Calculated properties

The Al_Hf–Al_Hf pair in monoclinic HfO2 (net spin 1 μB at charge +1 and 0 μB at charge 0) was studied in r2SCAN meta-GGA (remark: the same atoms are lower as another defect; the host also self-traps holes; such energies were too low in their lab check), where its vertical photoionization energy for hole emission from charge state +1 equals 1.38 eV.